Calculated properties

Calculations on Bi substituting for Ge in Zr3Ti3Ge2Si (space group P31m) (1 in 12) with r²SCAN+SOC yield a density of states within about 0.4 eV of the Fermi level of 0.623 states/eV per atom.

With DFT-LDA, we obtain for Mg substituting for W in hexagonal WC (space group P-6m2) (4.17% Mg) a density of states within about 0.4 eV of the Fermi level of 0.264 states/eV per atom.

With HSE06 hybrid DFT, we obtain for Al_Ge⁰ in AlTa₆Ge (space group Pm-3, No. 200) (supercell of 32 atoms) a density of states within about 0.4 eV of the Fermi level of 0.913 states/eV per atom.

With DFT (PBEsol), we obtain for Sn_Ge in Al₂BaGe₂ (space group I4/mmm, No. 139) (sublattice concentration 1/10) a density of states within about 0.4 eV of the Fermi level of 0.253 states/eV per atom.

Calculations on Hf2Zn3In (space group Fmmm) with r²SCAN+rVV10+SOC yield a density of states within about 0.4 eV of the Fermi level of 0.435 states/eV per atom.

With HSE06 hybrid DFT, we obtain for Au_Ni (next to 9 Ni and 3 Pt) in Ni₅Pt₃ (space group C2/m, No. 12) (sublattice concentration 1/15) (remark: doubtful: the cells may be in different spin or electronic states, so their differences needn't come from the stated change) a density of states within about 0.4 eV of the Fermi level of 0.251 states/eV per atom, a spin polarisation near the Fermi level of 4.71 %, a net spin moment of the cell of 16.99 μB and a largest spin moment on one atom of 1.275 μB.

Calculations on MoSe₂ (molybdenum diselenide) (space group Pa-3, No. 205) with AM05 yield a density of states within about 0.4 eV of the Fermi level of 0.588 states/eV per atom, a spin polarisation near the Fermi level of -14.26 % and a largest spin moment on one atom of 1.865 μB.

With rev-vdW-DF2, we obtain for Sb_Sn in hexagonal SnNi₃ (sublattice concentration 1/6) a density of states within about 0.4 eV of the Fermi level of 0.803 states/eV per atom.

Calculations on W3Si5C8 (space group Pm) with DFT (PBEsol) yield a density of states within about 0.4 eV of the Fermi level of 0.362 states/eV per atom.

With r2SCAN meta-GGA, we obtain for β-hafnium a density of states within about 0.4 eV of the Fermi level of 1.856 states/eV per atom, an elastic constant C11 of 59.30 GPa, an elastic constant C12 of 121.8 GPa and an elastic constant C44 of 54.65 GPa.

Calculations on As_Ge in Al₃PdMg₃Ge₂ (space group P-62m, No. 189) (doped with 25% arsenic) with HLE17 yield a density of states within about 0.4 eV of the Fermi level of 0.232 states/eV per atom.

With HSE06 hybrid DFT, we obtain for a neutral Ir-on-Mg antisite in MgTiIrRh (space group F-43m) (32-atom cell) a density of states within about 0.4 eV of the Fermi level of 0.311 states/eV per atom.